Computed values

formula	space group	theory	result
Bi6MgO4(PO4)4	P-1	r2SCAN	second-order elastic constant C11 131 GPa; second-order elastic constant C12 38.7 GPa; second-order elastic constant C13 41.4 GPa; second-order elastic constant C22 154 GPa; second-order elastic constant C23 51.7 GPa; second-order elastic constant C33 99.0 GPa
RbInGa2Cl8	P-3	r2SCAN+rVV10	me* (DOS) 0.56 m_e; effective density of states in the conduction band at 300 K 1e+19 per cm³; CB1–CB2 separation 0.65 eV; hole effective mass mh* 3.4 m_e; density-of-states mass md* for holes 7.0 m_e; effective density of states at the valence band edge at 300 K 4.6e+20 per cm³
Na2NpGeO6	P4_2/m	r2SCAN	mean atomic volume 13.8 Å^3/atom
Sc4SbP2	Cmcm	r2SCAN	minimum Sc–P interatomic distance 2.55 Å; minimum Sc–Sb interatomic distance 2.90 Å
SrTi3(BO3)4	C2	r2SCAN+U	ΔEf -3.02 eV atom⁻¹
Sc10Ga3Te3	P-62m	r2SCAN	net spin moment 0.00 μB per atom
Cs2CaU2O7	I4/mmm	HSE06	maximum absolute local magnetic moment on U (atomic-sphere integration) 0.83 Bohr magnetons
Sr6N3BrF2	P-3m1	r2SCAN	principal component of the electric field gradient at the bromine site 9.00 ×10²¹ V/m²; EFG asymmetry (Br) 0.00; abs(CQ) for Br 67.2 MHz; maximum bromine nuclear quadrupole resonance (NQR) frequency 33.6 MHz; principal component of the electric field gradient at the fluorine site -1.17 ×10²¹ V/m²; EFG asymmetry (F) 0.00